At the PBE level, HfZr2MoF12 (space group No. 166) shows a density of states N(E) averaged over approximately E_F ± 0.4 eV of 0.592 states/eV per atom. According to LDA, MoC (space group P63/mmc) (on the lattice of MoN) (remark: doubtful: the average over energy may be far from the value at the Fermi level itself, and can even change the other way) has a density of states N(E) averaged over approximately E_F ± 0.4 eV of 0.345 states/eV per atom. At the LDA level, CrGa4 (space group No. 12) shows a density of states N(E) averaged over approximately E_F ± 0.4 eV of 0.556 states/eV per atom and a maximum atom-resolved spin moment of 2.232 Bohr magnetons. According to PBEsol, TaW2ReS8 (space group No. 187) has a density of states N(E) averaged over approximately E_F ± 0.4 eV of 0.374 states/eV per atom, a spin polarisation near the Fermi level of 9.47 % and a maximum atom-resolved spin moment of 0.343 Bohr magnetons. At the PBEsol level, CoIn3 (space group No. 136) shows a density of states N(E) averaged over approximately E_F ± 0.4 eV of 0.430 states/eV per atom. At the r2SCAN level, Hf4W2SiGeO16 (space group P-4m2) shows a density of states N(E) averaged over approximately E_F ± 0.4 eV of 0.371 states/eV per atom. According to PBE+D3(BJ), ZrTe2 (space group Cmc21) has a density of states N(E) averaged over approximately E_F ± 0.4 eV of 0.337 states/eV per atom and a total-energy difference E − E_Cmce of -7.68 meV per atom. At the PBEsol level, Ti5V3Si8 (space group No. 65) (+2% uniaxial strain along [001]) shows a density of states N(E) averaged over approximately E_F ± 0.4 eV of 0.709 states/eV per atom, a total energy per atom referenced to zero strain of 2.268 meV per atom and a uniaxial stress (tension positive) of 2.620 GPa. At the PBEsol level, MnP-type FeP shows a density of states N(E) averaged over approximately E_F ± 0.4 eV of 0.444 states/eV per atom and a maximum atom-resolved spin moment of 0.618 Bohr magnetons. Measurements on it find an ordered moment of 0.41 μB (MnP type, for Fe, double helix). According to PBE, W4Hf3Si5 (space group No. 8) (-0.75% biaxial strain in the (001) plane) has a density of states N(E) averaged over approximately E_F ± 0.4 eV of 0.498 states/eV per atom, a total energy per atom referenced to zero strain of 1.540 meV per atom and a mean biaxial stress (tension positive) of -2.017 GPa. According to PBE, CaNaO2 (space group No. 123) (remark: doubtful) has a density of states N(E) averaged over approximately E_F ± 0.4 eV of 1.070 states/eV per atom. According to PBEsol, PtCrO2 (space group C2/m) has a density of states N(E) averaged over approximately E_F ± 0.4 eV of 0.187 states/eV per atom and a maximum atom-resolved spin moment of 2.173 Bohr magnetons.